mBEEF predicts that AuAgBaF12 in Pmm2, #25 (remark: doubtful: it includes the strain energy of another functional's geometry) has a BaAu2F12–BaAg2F12 mixing energy (P-4m2 endmembers as reference) of -0.874 meV/atom.